Simulation summary

We ran r2SCAN on SrTe3O8 (P42/m) and found that its density is 6.21 g/cm³, its energy above competing phases is -26 meV/atom and its cohesive energy is 4.15 eV/atom.
When BiZn15V16O48 (P1) is calculated with r²SCAN+U, the density is 5.26 g/cm³ and the energy above competing phases is 41 meV/atom.